Simulation summary

| crystal | case | method | remark | result |
|---|---|---|---|---|
| La2Si2O7 glass | reaction La-O + H2O → La-OH + H-O of one molecule with one La-O bond, one reaction site selected for a low transition state, bond length 2.75 Å, 8 O on the attacked La, 1 Si and 2 La on the leaving O, angles to that bond at O of 92° and 98° | r2SCAN+rVV10 | a learned potential made the glass | calculated gap of the cell at Γ (before the molecule comes) 4.51 eV; calculated gap of the cell at Γ (with the molecule beside it, before it reacts) 4.65 eV |
| hydrogenated amorphous silicon carbide (a-SiC:H, 42 at.% H, Si40C44H60 cell) | reaction Si-C + HF → Si-F + H-C of one molecule with one Si-C bond, attack at Si in 4-fold C coordination, breaking a typical 1.89 Å bond to C, which has 2 H and 2 Si nearest neighbors and bond angles of 105°, 107° and 115° with that bond | PBE0-D3(BJ) on r2SCAN+rVV10 geometries | the glass is a bond-switching model; the highest of 2 saddles; a higher saddle may lie on the way | calculated gap of the cell at Γ (at the transition state) 3.88 eV |
| amorphous SiOCN containing 11 atomic percent hydrogen (modeled as Si40O40N18C10H14) | reaction Si-N + HF → Si-F + H-N of one molecule with one Si-N bond, single representative site, d(Si–N) = 1.72 Å, attacked Si coordination: 2 O + 2 N, leaving N coordination: 3 Si, ∠Si–N–Si = 118° and 118° to the breaking bond | PBE0-D3(BJ) on r2SCAN+rVV10 geometries | the glass is a bond-switching model; the highest of 2 saddles; the attacked bond doesn't fully break | calculated gap of the cell at Γ (at the transition state) 6.21 eV |
| Si2N2O glass | reaction Si-O + NH3 → Si-NH2 + H-O of one molecule with one Si-O bond, one bond chosen for a low TS, 1.63 Å long, coordination 3 O + 1 N at the attacked Si and 2 Si at the leaving O, angle at that O 120° | PBE0-D3(BJ) on r2SCAN+rVV10 geometries | a learned potential made the glass | calculated gap of the cell at Γ (before the molecule comes) 5.91 eV; calculated gap of the cell at Γ (with the molecule beside it, before it reacts) 5.98 eV |
| LaAlO3 glass | reaction La-O + HF → La-F + H-O of one molecule with one La-O bond, for one 2.53 Å bond chosen for a low-energy transition state, attacked La bonded to 6 O, leaving O bonded to 1 Al and 3 La at 96°, 98° and 174° to that bond | PBE0-D3(BJ) on r2SCAN+rVV10 geometries | a learned potential made the glass; the molecule falls apart with no barrier; the attacked bond doesn't fully break | calculated gap of the cell at Γ (in the product) 6.11 eV |
| Sc2O3 glass | reaction Sc-O + H2O → Sc-OH + H-O of one molecule with one Sc-O bond, one typical reaction site, bond length 2.31 Å, first shell of the attacked Sc: 7 O, of the leaving O: 4 Sc at 90°, 100° and 132° to the bond | PBE0-D3(BJ) on r2SCAN+rVV10 geometries | a learned potential made the glass; a higher saddle may lie on the way | calculated gap of the cell at Γ (at the transition state) 6.11 eV |
| amorphous HfAl2O5 | reaction Hf-O + HF → Hf-F + H-O of one molecule with one Hf-O bond, at one 2.29 Å bond picked as typical, with the attacked Hf bonded to 7 O, and the leaving O to 3 Hf at angles of 94° and 103° to the bond | PBE0-D3(BJ) on r2SCAN+rVV10 geometries | a learned potential made the glass; the molecule falls apart with no barrier | calculated gap of the cell at Γ (in the product) 6.51 eV |
| Si3N4 glass | reaction Si-N + HCl → Si-Cl + H-N of one molecule with one Si-N bond, site selected as typical, Si–N distance 1.65 Å, first shell of 4 N for the attacked Si and 2 Si for the leaving N, Si–N–Si = 129° | r2SCAN+rVV10 | a learned potential made the glass; the molecule splits at another bond first; the attacked bond doesn't fully break | calculated gap of the cell at Γ (in the product) 3.37 eV |
| ZrSiO4 glass | reaction Zr-O + H2O → Zr-OH + H-O of one molecule with one Zr-O bond, for one representative 2.12 Å Zr–O bond, attacked Zr coordinated by 7 O, leaving O by 3 Zr, at 109° and 132° to the breaking bond | r2SCAN+rVV10 | a learned potential made the glass; the attacked bond doesn't fully break | calculated gap of the cell at Γ (at the transition state) 4.12 eV; calculated gap of the cell at Γ (in the product) 4.13 eV |
| amorphous SiBCN containing 8 atomic percent hydrogen (modeled as Si28B24N54C8H10) | reaction Si-N + NH3 → Si-NH2 + H-N of one molecule with one Si-N bond, for one representative 1.75 Å Si–N bond, attacked Si coordinated by 4 N, leaving N by 3 Si, at 99° and 125° to the breaking bond | PBE0-D3(BJ) on r2SCAN+rVV10 geometries | the glass is a bond-switching model; this glass's gap and easiest reactions may be those of defects; the attacked bond doesn't fully break; the search may have missed a lower form | calculated gap of the cell at Γ (in the product) 3.79 eV |
| hydrogenated silicon-rich silicon nitride (SRN, a-SiN:H, H atomic fraction 13%) represented by Si52N56H16 | reaction Si-H + H2O → Si-OH + H2 of one molecule with one Si-H bond, at one 1.49 Å bond picked for a low transition state, with the attacked Si bonded to 1 H, 2 N and 1 Si, and the leaving H to 1 Si | PBE0-D3(BJ) on r2SCAN+rVV10 geometries | the glass is a bond-switching model | calculated gap of the cell at Γ (before the molecule comes) 4.08 eV; calculated gap of the cell at Γ (with the molecule beside it, before it reacts) 4.15 eV; calculated gap of the cell at Γ (at the transition state) 4.12 eV; calculated gap of the cell at Γ (in the product) 4.08 eV |
| ZrO2 glass | reaction Zr-O + H2 → Zr-H + H-O of one molecule with one Zr-O bond, for one representative 2.02 Å Zr–O bond, attacked Zr coordinated by 7 O, leaving O by 3 Zr, at 107° and 145° to the breaking bond | PBE0-D3(BJ) on r2SCAN+rVV10 geometries | a learned potential made the glass | calculated gap of the cell at Γ (before the molecule comes) 5.95 eV; calculated gap of the cell at Γ (with the molecule beside it, before it reacts) 5.94 eV |
| SnO2 glass | reaction Sn-O + HF → Sn-F + H-O of one molecule with one Sn-O bond, for one 1.93 Å Sn–O bond chosen for its low-energy transition state, attacked Sn coordinated by 5 O, leaving O by 2 Sn, Sn–O–Sn angle 141° | PBE0-D3(BJ) on r2SCAN+rVV10 geometries | a learned potential made the glass | calculated gap of the cell at Γ (before the molecule comes) 3.08 eV |
| La2O3 glass | reaction La-O + HF → La-F + H-O of one molecule with one La-O bond, for one 2.36 Å La–O bond chosen for its low-energy transition state, attacked La coordinated by 6 O, leaving O by 3 La, La–O–La angles 106° and 106° to that bond | r2SCAN+rVV10 | a learned potential made the glass | calculated gap of the cell at Γ (before the molecule comes) 3.77 eV |
| Al2SiO5 glass | reaction Si-O + NH3 → Si-NH2 + H-O of one molecule with one Si-O bond, single representative site, bond length 1.57 Å, bond angle 162° at the leaving O, nearest neighbors 4 O for the attacked Si and 1 Si and 1 Al for the leaving O | PBE0-D3(BJ) on r2SCAN+rVV10 geometries | a learned potential made the glass | calculated gap of the cell at Γ (before the molecule comes) 6.62 eV; calculated gap of the cell at Γ (with the molecule beside it, before it reacts) 6.65 eV |
| GeO2 glass | reaction Ge-O + H2 → Ge-H + H-O of one molecule with one Ge-O bond, for one 1.77 Å Ge–O bond chosen for its low-energy transition state, attacked Ge coordinated by 4 O, leaving O by 2 Ge, Ge–O–Ge angle 116° | PBE0-D3(BJ) on r2SCAN+rVV10 geometries | a learned potential made the glass; reducing the cations instead may be far more favourable | calculated gap of the cell at Γ (at the transition state) 5.70 eV; calculated gap of the cell at Γ (in the product) 5.79 eV |